- amorphous InGaZnO4 (cooled at 270 K/ps), O atom (bonded to 1 In, 1 Ga and 1 Zn; 2.38 Å from the defect) at interstitial H (charge -1; as H on metal; nearest metals Ga at 1.6 Å, Ga at 2.2 Å, In at 2.2 Å, Ga at 2.8 Å and Zn at 3.0 Å): r2SCAN (remark: such values missed their lab check; a learned potential made the glass; usually not the lowest form at this charge) ¹⁷O quadrupole coupling C_Q (eQV_zz/h) 5.71 MHz, asymmetry parameter of the nuclear quadrupole interaction 0.33
- a-SiO2 with 4.1 OH/nm², reaction O-H* + O-SiH(NMe2)2* → (O)2SiH(NMe2)* + HNMe2 (later ligand exchange; following O-H* + SiH(NMe2)3 → O-SiH(NMe2)2* + HNMe2; the grafted Si is bonded to one O of the surface), cell cross-section 1.45 nm² parallel to the surface: rev-vdW-DF2//r2SCAN+rVV10 (remark: r2SCAN+rVV10 missed its lab check on barriers; one patch of a glass that a learned potential made) E_act 0.52 eV, activation energy of the reverse reaction starting from the adsorbed products 0.58 eV